When PtAlSi (No. 216) is calculated with SG4, the lowest Γ-point phonon frequency excluding acoustic modes (imaginary reported as negative) is 251.2 cm^-1.

When GaB₃As₃Sb (No. 156) is calculated with LDA, the lowest Γ-point phonon frequency excluding acoustic modes (imaginary reported as negative) is 60.32 cm^-1.